Formula; Space group; Method; K_0 [GPa]
La2SiBr2; P-3m1; rev-vdW-DF2; 26
tetragonal Mg4RuAg3; P4/mmm; PBEsol; 83
LaAu; Pnma; r2SCAN; 72
RbMoO3Cl; P21/m; MACE-MPA-0 (machine-learned potential); 22
orthorhombic TaW5Cr; Fmm2; MACE-MPA-0 (machine-learned potential); 338
Pb3Sn2HgSe6; C2/m; PBEsol; 56
Ta2PdSb3; P-4m2; r2SCAN; 141
hexagonal BaAu3Ni2; P6/mmm; HSE06; 102
Hf5C4O; R-3m; PBEsol; 236
tetragonal TiPt2Al; P4/mmm; HISS; 219
orthorhombic IrAsTe; Pmn21; vdW-DF2; 94
trigonal Cd5BeSe4Te2; P3m1; PET-OMat-S+D3(BJ) (machine-learned potential); 47